DFT results

Within DFT-r2SCAN, P in an interstitial position (Pᵢ) in Ti₂N [P4₂/mnm] (most stable site, P takes a site of N and pushes that atom out, P next to 6 Ti, host N displaced off the lattice sites) is found to have a vibrational energy ħω of P in the fixed host (lowest of three modes) of 48 meV, a vibrational energy ħω of P in the fixed host (middle of three modes) of 59 meV and a vibrational energy ħω of P in the fixed host (highest of three modes) of 61 meV.